Calculated properties

MgO4Sr (C2), +0.5% equibiaxial strain in (100); DFT-r2SCAN; onset of the high-absorption region (α ≥ 10/μm): 4.055 eV; 589 nm reflectivity: 8.809 %; index of refraction at 589 nm: 1.844; imaginary part of the refractive index at 589 nm: 0.000; index of refraction at 193 nm: 1.994; imaginary part of the refractive index at 193 nm: 0.139